Calculated properties

crystal; symmetry; theory; largest zero-frequency second-harmonic coefficient d for co-polarized fields [pm/V]; powder average of the second-order non-linear coefficient d at zero frequency [pm/V]
Si2As2O7; C2, no. 5; r2SCAN, static, by perturbation theory; 2.31; 1.30
gallogermanate bromide sodalite (Na4Ga3Ge3O12Br); -; r2SCAN, static, by perturbation theory; 1.42; 1.04
Cs8Zn3BeTi4O16; I-4, no. 82; r2SCAN, static, by perturbation theory; 6.13; 4.49
Si3B3O9N; P-6c2; r2SCAN, static, by perturbation theory; 0.99; 0.68
Zn2GeSe4; I-42m, no. 121; r2SCAN, static, by perturbation theory; 47.90; 35.06
LiGaGeSe4; I-4, no. 82; r2SCAN, static, by perturbation theory; 50.57; 37.02
YAl3(BO3)3(OH)3; R3, no. 146; r2SCAN, static, by perturbation theory; 0.61; 0.44
gamma-NaAsSe2; -; r2SCAN, static, by perturbation theory; 176.58; 76.32